Simulation summary

- La₄N₂O₃(010) (C2/m), 3.7 Å thick: EV93 electron affinity 1.57 eV
- La₃GeS₂ (P3̄m1), antimony dopant on a germanium site, sublattice concentration 1/4: DFT (r2SCAN) energy of substitution -0.90 eV
- Y₂NbVO₈ (I4̄m2): HSE06+BSE binding energy E_bind of the lowest momentum-direct exciton 1.575 eV, energy of the lowest optically active exciton 3.905 eV, n(589 nm) with excitonic effects 2.063
- MgZr6N (P-1), neutral Mg-on-Zr antisite (12-fold site), 24-atom cell, from the pure elements: DFT (r2SCAN) E_form 0.72 eV
- Ca₂Rh₃P (R3̄m), palladium dopant on a rhodium site, sublattice concentration 1/12: DFT (PBEsol) energy of substitution -0.25 eV
- Fe₂PtPdNi₂(110) (P4/mmm), 5.6 Å thick: HISS magnetic moment 1.52 μB/atom
- Cu₂PtC₆N₈H₆ (P3̄m1): r²SCAN+D3(BJ) length of lattice vector a 7.721 Å, cell parameter along the c axis 5.735 Å
- In₄GaAlSb₆ (P3m1): PET-MAD-S 1.6 (machine-learned potential) bulk modulus 45 GPa